Computed values

formula, symmetry, functional, n, birefringence
CsNbWO6, #19, "r²SCAN, of the electrons alone, at long wavelengths", 2.156, 0.099
Rb2PbF6, #159, "r²SCAN, of the electrons alone, at long wavelengths", 1.480, 0.018
CsAgMoO4, I-4, "r²SCAN, of the electrons alone, at long wavelengths", 1.758, 0.007
NaLi3SiO4, #88, "r²SCAN, of the electrons alone, at long wavelengths", 1.581, 0.008